Simulation summary

1. amorphous Al2O3 with 7.2×10¹⁴ OH/cm², reaction MoCl5 → MoCl4* + Cl* at a full inhibitor layer of butylsilane (bound by SiH3(nBu) + H* → SiC4H11* + H2; 2.7 per nm²), less one molecule per cell,, 1.11 nm² surface unit cell, gas-phase pressure of 10 Pa: transition-state theory on r2SCAN+rVV10 (remark: not checked against measurements; from a constrained structure, not a true saddle; one patch of a glass that a learned potential made; the constraint may raise the top; the slab has a lower form; with estimated vibrations) log10 of the prefactor of the reaction from the adsorbed state in s⁻¹ (400 °C) 11.9, log10 of the rate constant of the reaction from the adsorbed state in s⁻¹ (400 °C) 8.3
2. bare (110) face of molybdenum, reaction EtOH → C2H5O* + H* (by C-H scission; EtOH = ethanol), 1.12 nm² surface unit cell, gas-phase pressure of 10 Pa: transition-state theory on r2SCAN+rVV10 (remark: this method missed its lab check on sticking probabilities; with estimated vibrations) log10 of the prefactor of the reaction from the adsorbed state in s⁻¹ (250 °C) 13.0, log10 of the rate constant of the reaction from the adsorbed state in s⁻¹ (250 °C) 7.8
3. TiN(111) with θ(O) = 1 at the next N sites and θ(H) = 1/3 on top of the O, reaction O-H* + Ru(chd)(CO)3 → O-Ru(CO)3(chd·H)* (Ru(chd)(CO)3 = tricarbonyl(1,3-cyclohexadiene)ruthenium), 0.93 nm² surface unit cell, gas-phase pressure of 10 Pa: transition-state theory on r2SCAN+rVV10 (remark: this method missed its lab check on sticking probabilities; with estimated vibrations) log10 of the prefactor of the reaction from the adsorbed state in s⁻¹ (250 °C) 14.6, log10 of the rate constant of the reaction from the adsorbed state in s⁻¹ (250 °C) -6.8
4. amorphous Ta2O5 with 4.7×10¹⁴ OH/cm², reaction O-H* + HfCpCl3 → O-HfCl3* + CpH (HfCpCl3 = trichloro(cyclopentadienyl)hafnium), 1.27 nm² surface unit cell, gas-phase pressure of 10 Pa: transition-state theory on r2SCAN+rVV10 (remark: this method missed its lab check on sticking probabilities; includes a surface proton's move; one patch of a glass that a learned potential made; other bonds change too; the slab has a lower form; with estimated vibrations) log10 of the prefactor of the reaction from the adsorbed state in s⁻¹ (250 °C) 12.4, log10 of the rate constant of the reaction from the adsorbed state in s⁻¹ (250 °C) 0.0
5. dried amorphous SiO2, with strained, exposed Si and 1.4 free OH per nm², reaction GeCl4 → GeCl3* + Cl* (opening one of the surface's Si-O bonds), 1.45 nm² cell, gas at 10 Pa: transition-state theory on r2SCAN+rVV10 (remark: this method missed its lab check on sticking probabilities; one patch of a glass that a learned potential made; the slab has a lower form; with estimated vibrations) log10 of the prefactor of the reaction from the adsorbed state in s⁻¹ (250 °C) 11.7, log10 of the rate constant of the reaction from the adsorbed state in s⁻¹ (250 °C) 7.3
6. amorphous HfO2 with 6.7×10¹⁴ OH/cm², reaction Ru(tmm)(CO)3 → Ru(tmm)(CO)2* + CO (Ru(tmm)(CO)3 = tricarbonyl(trimethylenemethane)ruthenium) at a full inhibitor layer of acetylacetone (enol) (bound by Hacac + OH* → C5H7O2* + H2O; 3.3 per nm²), less one molecule per cell,, 1.19 nm² surface unit cell, gas-phase pressure of 10 Pa: transition-state theory on r2SCAN+rVV10 (remark: not checked against measurements; from a constrained structure, not a true saddle; one patch of a glass that a learned potential made; with estimated vibrations) log10 of the prefactor of the reaction from the adsorbed state in s⁻¹ (250 °C) 13.2, log10 of the rate constant of the reaction from the adsorbed state in s⁻¹ (250 °C) -8.2
7. β-Si3N4(0001) with 6.0 × 10¹⁴ cm⁻² OH and 6.0 × 10¹⁴ cm⁻² NH, reaction N-H* + butanal → N-(butanal·H)*, 1.50 nm² surface unit cell, gas-phase pressure of 10 Pa: transition-state theory on r2SCAN+rVV10 (remark: this method missed its lab check on sticking probabilities; a lower path may exist; the slab has a lower form; with estimated vibrations) log10 of the prefactor of the reaction from the adsorbed state in s⁻¹ (250 °C) 11.1, log10 of the rate constant of the reaction from the adsorbed state in s⁻¹ (250 °C) -11.8
8. amorphous WO3 with 4.1 OH per nm² (a model of tungsten's native oxide), reaction O-[C5H13O2Si]* + Ru(EtCp)2 → O-Ru(EtCp)* + [C5H13O2Si]EtCp (Ru(EtCp)2 = bis(ethylcyclopentadienyl)ruthenium) at a full inhibitor layer of trimethoxy(propyl)silane (bound by Si(nPr)(OMe)3 + H* → SiC5H13O2* + CH4O; 2.0 per nm²), less one molecule per cell,, 1.46 nm² cell, gas at 10 Pa: transition-state theory on r2SCAN+rVV10 (remark: not checked against measurements; from a constrained structure, not a true saddle; one patch of a glass that a learned potential made; with estimated vibrations) log10 of the prefactor of the reaction from the adsorbed state in s⁻¹ (250 °C) 13.2, log10 of the rate constant of the reaction from the adsorbed state in s⁻¹ (250 °C) -38.1